cubic NaBa₂IO₆ (Fm3̄m); the study of doping limits (r2SCAN+rVV10, against HSE06's band edges); lowest Fermi level attainable by p-type doping, referenced to the VBM 0.73 eV; n-type doping limit below the CBM 0.25 eV
tetragonal PbMg₂O₄ (P4₁22); the study of doping limits (r2SCAN, against HSE06's band edges); lowest Fermi level attainable by p-type doping, referenced to the VBM 1.36 eV; n-type doping limit below the CBM -0.11 eV
hexagonal KCuSe (P6₃/mmc); the study of doping limits (r2SCAN, against HSE06's band edges); lowest Fermi level attainable by p-type doping, referenced to the VBM -1.26 eV; n-type doping limit below the CBM 0.88 eV
CdZnAs4 (P21/c); the study of doping limits (r2SCAN, against HSE06's band edges); lowest Fermi level attainable by p-type doping, referenced to the VBM -0.53 eV
rhombohedral Rb₂O (R3̄m); the study of doping limits (r2SCAN+rVV10, against HSE06's band edges); lowest Fermi level attainable by p-type doping, referenced to the VBM 0.21 eV; n-type doping limit below the CBM -0.83 eV
InGa2Sb2As (Cmc21); the study of doping limits (r2SCAN+rVV10, against HSE06's band edges); lowest Fermi level attainable by p-type doping, referenced to the VBM -0.91 eV; n-type doping limit below the CBM -0.33 eV
NaCl-type CaSe; the study of doping limits (r2SCAN, against HSE06's band edges); lowest Fermi level attainable by p-type doping, referenced to the VBM -0.55 eV; n-type doping limit below the CBM -1.19 eV; max(n-type doping limit below CBM, p-type doping limit above VBM) -0.55 eV
CsDySeS (P63mc); the study of doping limits (r2SCAN+rVV10, against HSE06's band edges); lowest Fermi level attainable by p-type doping, referenced to the VBM -0.38 eV; n-type doping limit below the CBM -0.83 eV; max(n-type doping limit below CBM, p-type doping limit above VBM) -0.38 eV
monoclinic WMoTe₄ (Pm); the study of doping limits (r2SCAN+rVV10, against HSE06's band edges); lowest Fermi level attainable by p-type doping, referenced to the VBM -0.92 eV; n-type doping limit below the CBM -0.59 eV
In2SiO4F2 (Pnma); the study of doping limits (r2SCAN, against HSE06's band edges); lowest Fermi level attainable by p-type doping, referenced to the VBM 1.90 eV; n-type doping limit below the CBM -0.52 eV
tetragonal Hf₂SnGeO₈ (I4̄2m); the study of doping limits (r2SCAN, against HSE06's band edges); lowest Fermi level attainable by p-type doping, referenced to the VBM 1.67 eV; n-type doping limit below the CBM -0.11 eV
zinc-blende InAs; the study of doping limits (r2SCAN+rVV10, against HSE06's band edges); lowest Fermi level attainable by p-type doping, referenced to the VBM -0.75 eV; n-type doping limit below the CBM -1.23 eV